Calculated properties

## thermal ALD of iridium on the Ir(100) surface by sequential exposure to dicarbonyl(cyclopentadienyl)iridium(I) and N<sub>2</sub>H<sub>4</sub>, doses: 10 Pa for 2 s then 100 Pa for 10 s, with 5 s purges
a mean-field microkinetic model on RPBE//rev-vdW-DF2 (worse than guessing on published processes) results
remark: this model missed its lab check; the precursor already loosens a ligand as it lands; the model has no sink for the precursor's carbon, so any that stays limits growth; self-limited growth
net Ir growth per cycle (400 °C): 3.3 atoms/nm²